First-principles data

Interstitial H in α-KHF2 in I4/mcm was studied in HSE06 hybrid DFT, where its (−1/+1) level relative to the valence band maximum equals 6.25 eV and its (−1/+1) level's depth below the conduction band minimum equals 3.14 eV.
Substitutional Sc on the Mg site (ScMg) in MgS in F-43m, #216 (in the growth that favours it most) was studied in r²SCAN with HSE06 band edges (remark: further charges may be stable), where its formation energy at the VBM for charge state +1 equals -2.21 eV.
Within r2SCAN meta-GGA, a (001)-oriented TlAgSe surface in Pnma, #62 (top layer Tl, then Se, from the bulk band edges) is found to have a conduction band minimum below the vacuum level of 3.32 eV.
Within r2SCAN meta-GGA, the (110) surface of Sc2Zr2O7 in C2/m (ending in O over O and Sc) is found to have a Δz of surface O (positive away from the slab center) of -0.08 Å.